First-principles data

PBE predicts that a (001) film of HfO2 (about 10 Å thick) has an ionization potential (IP) of 5.84 eV.
LDA predicts that the monoclinic Pt₂S₂SeTe (0 1 0) surface (Cm) (3.8 Å film) has an ionization potential (IP) of 5.03 eV.
HSE06 gives the tetragonal TiS₂ (1 1 0) surface (I4̄2d) (9.6 Å film) (remark: doubtful: the cells may differ in a second way, such as a distortion that only some of them made, so their differences needn't come from the stated change) an ionization potential (IP) of 7.03 eV.
HSEsol gives a two-dimensional (2D) nanosheet of ZrTiSeS₂O₃ an ionization potential (IP) of 5.57 eV.